Task: estimate the EV93 result for Li<sub>2</sub>PdH<sub>4</sub> in I4/mmm, #139.
Answer: mean electron effective mass 0.39 electron masses

Q: What does MACE-MPA-0 (machine-learned potential) give for CsRbLi<sub>2</sub>I<sub>4</sub> in Imm2, #44 ((100) biaxial strain, ε = +1%)?
A: The volume is 43.5 Å³ per atom.